{"formula": "RbNaInF5", "sg": "C2/c", "xc": "HSE06", "computed lowest direct bandgap [eV]": 7.25, "computed E_g (with SOC) [eV]": 7.19}
{"formula": "Zr₂NbRu₅B₂", "sg": "P4/mbm", "xc": "r2SCAN", "spectral reflectance R(λ) at 450 nm [%]": 56, "spectral reflectance R(λ) at 550 nm [%]": 56, "spectral reflectance R(λ) at 633 nm [%]": 56, "spectral reflectance R(λ) at 650 nm [%]": 56}
{"formula": "Rh₂Si", "sg": "Pnma", "xc": "r2SCAN", "average QTAIM charge of Rh [e]": -0.50, "average QTAIM charge of Si [e]": 0.99}
{"formula": "Y3Zn2Si4", "sg": "C2/m", "xc": "r2SCAN", "Zn-site V_zz [×10²¹ V/m²]": 1.36, "electric field gradient asymmetry η at the zinc nucleus": 0.64, "absolute value of the nuclear quadrupole coupling constant of zinc [MHz]": 4.02, "maximum zinc nuclear quadrupole resonance (NQR) frequency [MHz]": 1.13}